cubic nickel monoaluminide in #221, sheared along [1-11] on (110), cell otherwise free to relax / DFT (PBEsol) / true stress in shear at 21% strain: 7.43 GPa / true stress in shear at 24.5% strain: 8.25 GPa / true stress in shear at 28% strain: 8.86 GPa / true stress in shear at 29.8% strain: 9.14 GPa / true stress in shear at 31.5% strain: 9.13 GPa / true stress in shear at 33.9% strain: 9.25 GPa
Cu in Fm-3m, in shear on (001) along [100], other stresses relaxed / DFT (r2SCAN) / true stress in shear at 1.4% strain: 1.28 GPa / true stress in shear at 3.5% strain: 3.12 GPa / true stress in shear at 7% strain: 5.64 GPa / true stress in shear at 8.8% strain: 6.46 GPa / true stress in shear at 10.5% strain: 6.96 GPa / true stress in shear at 11.2% strain: 7.04 GPa
hexagonal gallium mononitride in #186, wurtzite, (11-20)[0001] shear, all other stress components relaxed / DFT (r2SCAN) / true stress in shear at 1.4% strain: 1.34 GPa / true stress in shear at 3.5% strain: 3.38 GPa / true stress in shear at 7% strain: 6.75 GPa / true stress in shear at 10.5% strain: 10.1 GPa / true stress in shear at 14% strain: 13.4 GPa / true stress in shear at 17.5% strain: 16.6 GPa
cubic elemental silicon in #227, sheared along [1-10] on (111), cell otherwise free to relax / DFT (r2SCAN) / true stress in shear at 1.4% strain: 0.85 GPa / true stress in shear at 3.5% strain: 2.11 GPa / true stress in shear at 7% strain: 4.16 GPa / true stress in shear at 10.5% strain: 6.01 GPa / true stress in shear at 14% strain: 7.51 GPa / true stress in shear at 17.5% strain: 8.64 GPa
hexagonal aluminium nitride in #186, wurtzite, (11-22)[-1-123] shear, all other stress components relaxed / DFT (r2SCAN) / true stress in shear at 21% strain: 21.8 GPa / true stress in shear at 24.5% strain: 22.2 GPa / true stress in shear at 26.2% strain: 21.9 GPa / true stress in shear at 28% strain: 21.1 GPa
rhombohedral aluminum(III) oxide in #167, corundum structure, (01-12)[01-1-1] shear, all other stress components relaxed / DFT (PBEsol) / true stress in shear at 1.4% strain: 2.45 GPa / true stress in shear at 3.5% strain: 6.06 GPa / true stress in shear at 7% strain: 11.9 GPa / true stress in shear at 10.5% strain: 17.5 GPa / true stress in shear at 14% strain: 22.7 GPa / true stress in shear at 17.5% strain: 27.5 GPa
cubic elemental tantalum in #229, sheared along [11-1] on (123), cell otherwise free to relax / RPBE / true stress in shear at 1.4% strain: 0.74 GPa / true stress in shear at 3.5% strain: 1.91 GPa / true stress in shear at 7% strain: 3.69 GPa / true stress in shear at 8.8% strain: 4.29 GPa / true stress in shear at 10.5% strain: 4.47 GPa
LiNbO3 in R3c, LiNbO3-type structure, in shear on (0001) along [2-1-10], other stresses relaxed / RPBE / true stress in shear at 12.2% strain: 2.51 GPa / true stress in shear at 14% strain: 2.27 GPa
cubic magnesium monoxide in #225, sheared along [1-10] on (111), cell otherwise free to relax / DFT (PBEsol) / true stress in shear at 1.4% strain: 1.60 GPa / true stress in shear at 3.5% strain: 3.96 GPa / true stress in shear at 7% strain: 7.69 GPa / true stress in shear at 10.5% strain: 11.0 GPa / true stress in shear at 14% strain: 13.7 GPa
ZnO in P63mc, wurtzite structure, in shear on (11-22) along [-1-123], other stresses relaxed / DFT (r2SCAN) / true stress in shear at 1.4% strain: 0.67 GPa / true stress in shear at 3.5% strain: 1.62 GPa / true stress in shear at 7% strain: 3.22 GPa / true stress in shear at 10.5% strain: 4.65 GPa / true stress in shear at 14% strain: 5.87 GPa / true stress in shear at 17.5% strain: 6.87 GPa
cubic molybdenum in #229, sheared along [11-1] on (123), cell otherwise free to relax / DFT (r2SCAN) / true stress in shear at 1.4% strain: 1.88 GPa / true stress in shear at 3.5% strain: 4.75 GPa / true stress in shear at 7% strain: 9.17 GPa / true stress in shear at 10.5% strain: 12.6 GPa / true stress in shear at 14% strain: 15.1 GPa / true stress in shear at 17.5% strain: 16.5 GPa
cubic iridium in #225, (111)[11-2] shear at a constant hydrostatic pressure of 8 GPa, other stress components relaxed, stress and strain relative to the hydrostatic state / DFT (PBEsol) / true stress in shear at 1.4% strain: 3.17 GPa / true stress in shear at 3.5% strain: 7.71 GPa / true stress in shear at 7% strain: 14.4 GPa / true stress in shear at 10.5% strain: 19.4 GPa
hexagonal zirconium boride in #191, AlB2 prototype, fully relaxed shear in the (10-10)[0001] slip system / RPBE / true stress in shear at 1.4% strain: 3.38 GPa / true stress in shear at 3.5% strain: 8.41 GPa / true stress in shear at 7% strain: 16.5 GPa / true stress in shear at 10.5% strain: 24.1 GPa / true stress in shear at 14% strain: 30.9 GPa / true stress in shear at 17.5% strain: 36.7 GPa
cubic cobalt disilicide in #225, fluorite, sheared on the (001) plane in the [100] direction, all other stresses relaxed to zero / RPBE / true stress in shear at 1.4% strain: 1.20 GPa / true stress in shear at 3.5% strain: 2.88 GPa / true stress in shear at 7% strain: 4.92 GPa
germanium in #227, ordered alloy formed by replacing 1 out of every 16 Ge atoms with Mg, electrically neutral F-43m cell of Ge15Mg, shear loading along [11-2] on (111), fully relaxed apart from the imposed shear / DFT (r2SCAN) / true stress in shear at 1.4% strain: 0.36 GPa / true stress in shear at 3.5% strain: 0.87 GPa / true stress in shear at 7% strain: 1.74 GPa / true stress in shear at 10.5% strain: 2.59 GPa / true stress in shear at 14% strain: 3.34 GPa / true stress in shear at 17.5% strain: 3.97 GPa
hexagonal tantalum(III) nitride in #187, WC prototype, fully relaxed shear in the (10-10)[-12-10] slip system / RPBE / true stress in shear at 1.4% strain: 2.89 GPa / true stress in shear at 3.5% strain: 7.47 GPa / true stress in shear at 7% strain: 15.2 GPa / true stress in shear at 10.5% strain: 22.1 GPa / true stress in shear at 14% strain: 28.3 GPa / true stress in shear at 17.5% strain: 33.3 GPa
cubic platinum in #225, sheared along [1-10] on (111), cell otherwise free to relax / RPBE (remark: so low a stress is rough, and there may be a later peak; sensitive to the electronic smearing) / true stress in shear at 7% strain: 1.26 GPa / true stress in shear at 10.5% strain: 0.61 GPa
CaF2 in Fm-3m, fluorite-type structure, in shear on (001) along [100], other stresses relaxed / DFT (PBEsol) / true stress in shear at 1.4% strain: 0.45 GPa / true stress in shear at 3.5% strain: 1.14 GPa / true stress in shear at 7% strain: 2.29 GPa / true stress in shear at 10.5% strain: 3.44 GPa / true stress in shear at 14% strain: 4.57 GPa / true stress in shear at 17.5% strain: 5.67 GPa
cubic elemental iron in #229, sheared along [100] on (001), cell otherwise free to relax / DFT (PBEsol) (remark: functionals differ widely for this metal) / true stress in shear at 1.4% strain: 1.87 GPa / true stress in shear at 3.5% strain: 4.59 GPa / true stress in shear at 7% strain: 9.05 GPa / true stress in shear at 10.5% strain: 13.0 GPa / true stress in shear at 14% strain: 16.6 GPa / true stress in shear at 17.5% strain: 18.9 GPa
orthorhombic titanium disilicide in #70, C54 crystal, b axis shortest and c longest, [110](001) shear loading, all stresses but the applied shear relaxed / DFT (PBEsol) / true stress in shear at 21% strain: 15.8 GPa / true stress in shear at 23.6% strain: 16.3 GPa / true stress in shear at 24.5% strain: 16.3 GPa / true stress in shear at 25.4% strain: 16.1 GPa / true stress in shear at 26.2% strain: 15.6 GPa / true stress in shear at 28% strain: 13.6 GPa